First-principles data

Task: estimate the ωB97M-V/SMD//B3LYP-D4 with no outer waters result for aqueous [Cu(NH2OH)(OH)] (linear, singlet, ligand bound by 1 amine N, protonated at O on N; ligand, in any protonation state: hydroxylamine).
Answer: Wiberg bond order from Cu to the ligand's amine N 0.26 and Wiberg bond order from Cu to hydroxide 0.31